Computed values

HSE predicts that Cu4LiAl (C2/m, no. 12) (+2% uniaxial strain along [001]) has a mean atomic volume of 12.5 Å^3/atom. r²SCAN gives Ag2Cu4Al (R3m, no. 160) a mean atomic volume of 13.8 Å^3/atom. MACE-MPA-0 (machine-learned potential) gives Ag4Sn (R-3m, no. 166) a mean atomic volume of 19.9 Å^3/atom. MACE-MPA-0 (machine-learned potential) gives Ni8As2P (C2/m, no. 12) (+1.6% biaxial strain in the (001) plane) a mean atomic volume of 11.8 Å^3/atom.